Simulation summary

| crystal | symmetry | functional | result |
|---|---|---|---|
| monoclinic Al5 As3 P1 Sb1 | Cm | DFT (r2SCAN) | theoretical density 3.613 g/cm³; mean distance to the closest neighbouring atom 2.446 Å; lattice parameter a 21.07 Å; lattice constant b 4.053 Å; c lattice constant 5.730 Å; cell angle beta (conventional cell) 105.8 ° |
| tetragonal Co11 Ni1 Ru2 Zn2 | I4/mmm | DFT-PBEsol | theoretical density 9.921 g/cm³; mean distance to the closest neighbouring atom 2.473 Å; lattice parameter a 4.993 Å; c lattice constant 13.96 Å; average distance from Ni to its 12 nearest neighbors 2.483 Å; average distance from Co to its 12 nearest neighbors 2.488 Å |
| monoclinic Mo1 Ni4 Si6 W1 | Pm | DFT (r2SCAN) | theoretical density 7.386 g/cm³; mean distance to the closest neighbouring atom 2.302 Å; lattice parameter a 5.186 Å; lattice constant b 3.424 Å; c lattice constant 8.650 Å; cell angle beta (conventional cell) 90.00 ° |
| cubic Ge1 Hf4 Si3 | Pm3̄m | DFT (r2SCAN) | theoretical density 9.402 g/cm³; mean distance to the closest neighbouring atom 2.679 Å; lattice parameter a 5.358 Å; average distance from Si to its 6 nearest neighbors 2.679 Å; average distance from Ge to its 6 nearest neighbors 2.679 Å |